With r2SCAN, we obtain for a (0001)-oriented surface of CoPdSb2 (No. 164) (a half layer of Pd termination above Sb) a surface energy σ of 1.16 J m⁻².

Calculations on the (010) surface of β-SnS (Cmcm) (ending in Sn over S) with r2SCAN+rVV10 yield a surface energy σ of 0.26 J m⁻².

With r2SCAN, we obtain for a (100)-oriented surface of Mo2MnB2 (No. 127) (a half layer of Mn termination above B) a surface energy σ of 3.17 J m⁻².

Calculations on the (01-12) surface of BaCoO2 (P3121) (ending in O over O and Co) with r2SCAN+U yield a surface energy σ of 0.78 J m⁻².

With r2SCAN, we obtain for a (110)-oriented surface of SnV4S8 (No. 216) (S (out of VS) termination above a half layer of S, V (out of VS), SnV2S4, VS, 2 S, VS and SnV2S4) a surface energy σ of 0.54 J m⁻².

With r2SCAN+rVV10, we obtain for a (111)-oriented surface of Y2MnSe4 (No. 227) (a half layer of Y termination above Mn) a surface energy σ of 0.79 J m⁻².

Calculations on a (01-18)-oriented surface of SnSe2 (No. 166) (Se (out of SnSe2) termination above SnSe (out of SnSe2) and SnSe2) with r2SCAN+rVV10 yield a surface energy σ of 0.36 J m⁻².

Calculations on a (110)-oriented surface of tetragonal Fe3B (No. 82) (Fe termination above Fe and FeB) with r2SCAN yield a surface energy σ of 2.34 J m⁻².

Calculations on a (100)-oriented surface of NiPd3 (No. 123) (a half layer of NiPd termination above 2 Pd) with r2SCAN yield a surface energy σ of 1.85 J m⁻².

With r2SCAN, we obtain for a (110)-oriented surface of PaPt5 (No. 216) (a half layer of Pt termination above PaPt3) a surface energy σ of 1.85 J m⁻².

Calculations on a (130)-oriented surface of NiPSe3 (No. 12) (2 Se termination above Se) with r2SCAN+rVV10 yield a surface energy σ of 0.57 J m⁻².

With r2SCAN, we obtain for the (11-2) surface of Gd5Ru2O12 (C2/m) (ending in O over RuO4) a surface energy σ of 1.03 J m⁻².

With r2SCAN+U, we obtain for a (0001)-oriented surface of Na2Mn3Cl8 (No. 166) (Na termination above 4 Cl) a surface energy σ of 0.23 J m⁻².

With r2SCAN, we obtain for a (011)-oriented surface of Ge(TeO3)2 (No. 14) (O termination above Te and O) a surface energy σ of 0.56 J m⁻².

Calculations on the (101) surface of Ta4Nb5In (P4/mmm) (ending in TaNb over TaNb and NbIn) with r2SCAN yield a surface energy σ of 2.40 J m⁻².

With r2SCAN+rVV10, we obtain for a (010)-oriented surface of Rb2AgNbS4 (No. 70) (2 S termination above Rb2AgNb) a surface energy σ of 0.34 J m⁻².